DFT results

Calculations on a (110) slab of half-Heusler NaCdAs (18.4 Å thick film) with DFT-r2SCAN yield an electron affinity of 3.4 eV. With optB88-vdW, we obtain for a (010) slab of La$_2$IrPd [Amm2] (7.9 Å thick film) a vacuum work function of 2.3 eV. With DFT-PBEsol, we obtain for In2TeS [Pmn21] a transverse sound velocity v$_t$ of the polycrystalline aggregate of 1.736 km s⁻¹ and a θ$_D$^el of 190.4 K. With DFT-r2SCAN, we obtain for a (11$\bar{2}$0) slab of AuAg [P$\bar{6}$m2] (8.6 Å thick film) an average distance from each atom to its closest neighbor of 2.790 angstrom, a film thickness (nucleus to nucleus) of 7.165 angstrom and a closest atom–atom distance of 2.722 angstrom. With HLE16, we obtain for CsKNaP [P$\bar{3}$m1] an orientationally averaged effective hole mass (harmonic average) of 1.614 m0. With MACE-MPA-0 (machine-learned potential), we obtain for a substitutional Ni impurity at the Li site (site 1 of 2) in Li$_2$PbGeCl$_6$ [R3] (1 of 6 replaced) a substitutional energy of 3.6 eV. Calculations on a substitutional Hg impurity at the Ga site (5-fold site) in Y$_3$Au$_7$Ga$_4$ [P$\bar{1}$] (1 of 8 replaced) with DFT-r2SCAN yield a near-Fermi-level density of states (DOS, window half-width ≈ 0.4 eV) of 0.457 states/eV per atom. Calculations on a (001) slab of NiPt [I4$_1$/amd] (7.6 Å thick film) with DFT-r2SCAN yield a near-Fermi-level density of states (DOS, window half-width ≈ 0.2 eV) of 1.166 states/eV per atom, a spin polarization near E$_F$ of -71.06 % and a max. atomic spin moment m$_s$ of 1.024 μB.